Computed values

## CoPtNi2Si4 in Pm, no. 6
WC results
density of states within about 0.2 eV of the Fermi energy: 0.295 states/eV per atom

## Pb2Ti2P3Cl3 in P-6m2, no. 187
PBEsol results
density of states within about 0.2 eV of the Fermi energy: 0.402 states/eV per atom